Calculated properties

Calculations on a surface Ti atom (bonded to H and 8 Si, and to Si of the adsorbate; 0.1 Å above the adsorbate-free surface's top heavy atom) beside intact adsorbed SiH3(NiPr2) on bare C54-TiSi2(001) (coverage 0.64 per nm²) with r2SCAN+rVV10 (remark: the thin slab distorts; the surface is metastable, as it has a lower form; a bond of the surface opens) yield a Ti–H bond length of 1.84 Å, a shortest Ti–Si bond of 2.60 Å, a largest bond length d(Ti–Si) of 2.85 Å and a d(Ti–Si_ads) of 2.62 Å.